DFT results

ordered Sn0.25Si0.75 [Pmma]
functional: PBEsol
DOS within ~0.2 eV of EF: 0.152 states/eV per atom

PrBiSe2Cl2 [P4mm], on the lattice of PrBiTe2Cl2
functional: HSE06
largest on-site spin moment: 1.911 Bohr magnetons